Simulation summary

[HSE06 on r2SCAN geometries] amorphous InGaZnO4, O atom (bonded to 4 Zn; 3.19 Å from the defect) at an O vacancy holding one H (charge -1; as H on metal; the missing O was bonded to 3 In and 1 Zn; nearest metals Zn at 1.5 Å, Zn at 1.7 Å, Zn at 1.8 Å, Zn at 2.4 Å and Zn at 3.2 Å) (remark: such values missed their lab check; a learned potential made the glass; metals trap two of the electrons, and in HSE06 such forms are almost never as stable as charge +1; includes a lasting rearrangement of the glass): quadrupole coupling C_Q of ¹⁷O = 0.95 MHz